Simulation summary

With r²SCAN, we obtain for Ca substituting for Pt at the (111) coherent twin boundary in Pt (platinum) (Fm3̄m) (remark: this method missed its lab check) a change in fault energy per 1% of sites, estimated for a dilute random solid solution of -7.8 mJ/m².
With r2SCAN (VASP), we obtain for Si substituting for Ag at the (111) coherent twin boundary in Ag (elemental silver) (Fm3̄m) (remark: this method missed its lab check) a change in fault energy per 1% of sites, estimated for a dilute random solid solution of -1.0 mJ/m².